Simulation summary

1. IrRh (110) surface in #47, 4.4 Å film: MS2 theoretical electronic band gap 0.00 eV